pristine TiN (100) facet, surface Ti atom (bonded to 5 N, and to Cl of the adsorbate; 0.1 Å below the adsorbate-free surface's top heavy atom) beside intact adsorbed AlMe2Cl, areal coverage of 0.86 per square nanometer by r2SCAN on r2SCAN+rVV10 geometries → Bader charge of Ti (ground state) 1.83 e, Bader charge of Ti (with the core hole, counting its charge) 1.45 e
single Ti adatom on suspended graphene with a Stone–Wales (55-77) defect, relaxed adsorption geometry by r2SCAN+rVV10 → Bader charge of Ti 1.42 e, Hirshfeld moment of Ti 0.00 μB, net spin moment 0 μB, shortest Ti-C distance 2.00 Å
TiSi₂(001) (Strukturbericht C54, clean surface), surface Ti atom (bonded to 8 Si, and to I of the adsorbate; 0.1 Å above the adsorbate-free surface's top heavy atom; one of 2 alike) beside intact adsorbed HfI4, areal coverage of 0.64 per square nanometer by r2SCAN on r2SCAN+rVV10 geometries (remark: the thin slab distorts; the surface is metastable, as it has a lower form) → Bader charge of Ti (ground state) 1.28 e, Bader charge of Ti (with the core hole, counting its charge) 0.88 e
amorphous ZrO₂ capacitor with TiN(001) electrodes and 5.2 excess O atoms per nm², Ti atom (bonded to 3 O at 1.92 to 2.08 Å and 4 N at 2.24 to 2.37 Å; bonded to the added O; 0.6 Å outside the electrode's outer plane) at interstitial O (1.7 Å into the amorphous ZrO2 from the electrode's outer plane) in a stack by DFT-r2SCAN (remark: one small model of the interface; includes a wider rearrangement of the stack; atoms move off their sites) → Bader charge of Ti (ground state) 2.15 e
m-HfO₂(010) with TiN(001) top and bottom electrodes and 3.7 additional O atoms per nm², Ti atom (bonded to 6 N at 1.87 to 2.42 Å and 1 O at 2.10 Å; bonded to the added N; 0.3 Å outside the electrode's outer plane) at interstitial N (1.7 Å into the monoclinic HfO2(010) from the electrode's outer plane) in a stack by DFT-r2SCAN (remark: one small model of the interface; includes a wider rearrangement of the stack) → Bader charge of Ti (ground state) 2.01 e